We ran PBE+D3(BJ) on Li2H2PCl in Amm2, #38 and found that its unit-cell parameter a is 3.451 angstrom, its b-axis lattice constant is 3.738 angstrom, its unit-cell edge length c is 12.88 angstrom, its theoretical density is 1.646 g/cc and its average distance from each atom to its closest neighbor is 1.904 angstrom. When HfSSe in P3m1, #156 (+0.5% biaxial strain in the (0001) plane) is calculated with MACE-MPA-0+D3(BJ) (machine-learned potential), the volume per atom is 22.9 A^3/atom. We ran DFT-PBE on ordered ZnS0.5Te0.5 in P3m1, #156 (+2.25% shear strain between [1-100] and [11-20]) and found that its electron effective mass m* is 0.10 m0. We ran DFT-PBE on ordered CaZr0.5Ti0.5O3 in Fm-3m, #225 and found that its formation energy is -3.12 eV per atom.